Simulation summary

intermetallic Y2ScPt6Pd3 in C2/m, No. 12, +0.75% (010) biaxial strain by DFT (LDA) → DOS near E_F (about ±0.4 eV) 0.702 states/eV per atom
LiSnN (lithium tin nitride) in P63mc, No. 186, in the unit cell of LiGeN by vdW-DF3-opt1 → calculated energy band gap 0.54 eV
WTiS2Se2 in P-6m2, No. 187, in the unit cell of WNbS2Se2 by GFN1-xTB (tight binding) (remark: doubtful: the gap is so narrow that the bands may be crossed or inverted) → calculated energy band gap 0.12 eV
Sb2ScAlO6 in R3m by LDA (VWN) → calculated energy band gap 3.21 eV
Cs4Au2SbP in Amm2, No. 38 by hybrid DFT (HSE06) → atomic volume 39.6 Å3/atom
intermetallic TiNbMoCo in F-43m, No. 216 by BEEF-vdW (remark: without LO-TO splitting) → highest phonon wavenumber at q = 0 (without LO–TO splitting) 247 1/cm
ZrMoNi2Ge4 in P4mm by MACE-MPA-0 (machine-learned potential) (remark: without LO-TO splitting) → highest phonon wavenumber at q = 0 (without LO–TO splitting) 259 1/cm
TiSnPtSe6 (titanium tin platinum selenide) in P312, No. 149 by DFT-PBEsol (remark: doubtful: the gap is so narrow that the bands may be crossed or inverted) → calculated direct gap E_g,dir 0.248 eV